isolated GaN(10-10) slab of 6 cation planes built from the P6_3mc wurtzite phase, 2×1 cell, with 3 H2O taken up on each face per 33 Å² cell by PBEsol on r2SCAN+rVV10 geometries (remark: not checked against measurements) -> ΔE vs. bulk WZ (P63mc) + free H₂O at 0 K -148.4 meV per cation